Task: estimate the DFT (PBEsol) result for SrCaGe$_2$Se$_4$ (space group P2/m) (under biaxial strain of +2.4% in the (001) plane).
Answer: E$_{strain}$ 7.106 meV per atom and mean biaxial stress (tension positive) 1.863 GPa

Q: What does PET-OMat-S (machine-learned potential) give for cassiterite (SnO$_2$) (under uniaxial strain of +1.6% in the [110] direction)?
A: The E$_{strain}$ is 2.881 meV per atom and the uniaxial stress (tension positive) is 4.491 GPa.

Q: What does GFN1-xTB (tight binding) give for α-Si$_3$N$_4$ (under biaxial strain of +4.5% in the (11$\bar{2}$0) plane)?
A: The E$_{strain}$ is 48.46 meV per atom and the mean biaxial stress (tension positive) is 14.51 GPa.

Task: estimate the DFT (r2SCAN) result for MgZn$_2$O$_3$ (space group P3m1) (under biaxial strain of +3% in the (0001) plane).
Answer: E$_{strain}$ 16.69 meV per atom and mean biaxial stress (tension positive) 7.439 GPa

Task: estimate the MS2 result for ScIn$_2$N$_3$ (space group P$\bar{3}$m1) ((0001) biaxial strain, ε$_∥$ = -1.5%, ε$_⊥$ = 0).
Answer: E$_{strain}$ 9.206 meV per atom and mean biaxial stress (tension positive) -7.491 GPa

Task: estimate the PET-MAD-S 1.6 (machine-learned potential) result for CoIrGe$_2$ (space group Pmn2$_1$) ([010] axis strained by +2%, remaining dimensions unchanged).
Answer: E$_{strain}$ 5.830 meV per atom and uniaxial stress (tension positive) 6.213 GPa

Task: estimate the DFT (LDA) result for MgO ([111] axis strained by +1.5%, remaining dimensions unchanged).
Answer: E$_{strain}$ 2.364 meV per atom and uniaxial stress (tension positive) 5.438 GPa

Task: estimate the SevenNet-l3i5 (machine-learned potential) result for ZrPd$_2$O$_6$ (space group P$\bar{3}$1m) (under uniaxial strain of -0.5% in the [1$\bar{1}$00] direction).
Answer: E$_{strain}$ 0.172 meV per atom and uniaxial stress (tension positive) -0.927 GPa